Simulation summary

At the DFT (PBEsol) level, the (1 0 0) surface of Rh5Ge3 (Pbam, no. 55) (13.5 Å film) shows a surface energy γ of 1.74 J m⁻². At the sX-LDA level, the (11-20) surface of LiN3 (R-3m) (9.7 Å film) (remark: doubtful: it includes the strain energy of another functional's geometry) shows a surface energy γ of 0.23 J m⁻². According to PET-MAD-S 1.6 (machine-learned potential), the (0001) surface of Au2Sn3 (P6_3/mmc, no. 194) (13.1 Å film) has a surface energy γ of 0.64 J m⁻². At the r2SCAN+rVV10 level, the (0 0 1) surface of BaNiGe (Cmce, no. 64) (3.9 Å film) shows a surface energy γ of 1.10 J m⁻².